Calculated properties

crystal; symmetry; case; theory; remark; strong-absorption onset (α = 10 μm⁻¹) [eV]; optical reflectivity at a wavelength of 589 nm [%]; RI at 589 nm; 589 nm extinction coefficient; RI at 193 nm; 193 nm extinction coefficient; expt.
ordered Cs0.5Rb0.5LaO2; P-6m2; -3% uniaxial strain along [1-100], other dimensions held; DD-RSH-CAM; -; 6.698; 8.807; 1.844; 0.000; 2.254; 0.099; -
PdTeO3; P21/m; +1% biaxial strain in the (001) plane; hybrid DFT (HSE06); -; 3.352; 16.69; 2.382; 0.000; 2.036; 1.159; -
ordered CuAl0.5Ga0.5Se2; I-4; -; hybrid DFT (HSE06); -; 3.034; 23.31; 2.863; 0.103; 2.484; 1.690; -
ordered LaMo0.5W0.5N3; R3; on the lattice of Lu2MoWN6; DFT (r2SCAN); -; 1.870; 43.98; 4.601; 1.217; 2.134; 1.348; -
Cu2CdSiSe4; I-42m; on the lattice of Cu2CdGeSe4; DFT (r2SCAN); -; 1.983; 29.22; 3.229; 0.601; 2.170; 1.803; -
Na4Y2ScInS8; C2/m; +3% biaxial strain in the (100) plane, other dimensions held; Hartree-Fock; -; 9.570; 7.958; 1.786; 0.000; 1.952; 0.000; -
La3Cu3Sb4; I-43d; at 6 GPa; DFT (r2SCAN); -; 1.281; 50.03; 4.304; 2.514; 1.493; 2.375; -
Sn2MgO3; Pmn21; -; LAK; -; 2.126; 24.64; 2.895; 0.443; 1.676; 0.934; -
NaHSe; P4mm; -; rev-vdW-DF2; -; 3.679; 12.25; 2.071; 0.098; 1.818; 1.346; -
Mg5HgS4Se2; P3m1; -1.5% biaxial strain in the (11-20) plane; DFT (r2SCAN); -; 3.654; 14.63; 2.223; 0.168; 2.785; 1.580; -
BaZrO3; I4/mcm; +6.75% shear strain between [100] and [001]; DFT-PBEsol; -; 3.961; 16.20; 2.347; 0.000; 2.205; 1.492; -
Cs3H2F; P-3m1; -; DFT (r2SCAN); -; 3.566; 7.060; 1.724; 0.000; 1.700; 0.439; -
GaIn2N3; Imm2; -; MS2; -; 1.956; 21.13; 2.586; 0.506; 2.160; 1.323; -
Na2TaVS4; P-6m2; -; DFT (r2SCAN); doubtful: the cell isn't fully relaxed; 1.365; 31.91; 2.533; 1.549; 2.061; 1.571; -
ordered Cd0.125Zn0.875S0.875Se0.125; P3m1; -; SCAN; -; 3.536; 19.31; 2.568; 0.031; 2.834; 2.107; -
Zn3Al2S5Se; R3; +3% biaxial strain in the (0001) plane, other dimensions held; DFT-PBEsol; -; 3.319; 21.52; 2.730; 0.019; 2.404; 1.897; -
HfPtS3Te; P3m1; +1.5% uniaxial strain along [0001]; rev-vdW-DF2; -; 1.202; 39.09; 3.789; 1.397; 1.893; 1.929; -
Cs4Li2PBi; Amm2; -; hybrid DFT (HSE06); -; 2.297; 26.32; 3.085; 0.250; 1.055; 0.931; -
ordered Ga0.5Al0.5P0.5As0.5; Pmm2; -; QSGW; -; 3.403; 26.77; 3.145; 0.000; 2.145; 2.903; -
HfGeO4; I41/a; -; DFT (r2SCAN); -; 5.371; 12.45; 2.091; 0.000; 2.636; 0.412; -
Zr2SOH2Br2; Pm; -; r2SCAN+D3(BJ); -; 3.014; 21.55; 2.733; 0.000; 2.154; 1.751; -
K2Li4SbAs; Pmm2; +2.25% biaxial strain in the (001) plane; DD-r2SCANH; -; 3.008; 20.31; 2.639; 0.052; 0.990; 1.830; -
CSe2; R-3c; at 1 GPa; rVV10; -; 2.029; 40.20; 4.322; 0.764; 1.625; 0.445; -
8H-SiC; -; +3.6% shear strain between [11-20] and [1-100]; hybrid DFT (HSE06); -; 5.692; 18.47; 2.507; 0.000; 3.584; 0.493; unstrained SiC (hexagonal, P63mc): refractive index = 2.68 (single crystal, at 495.9 nm, 298 K)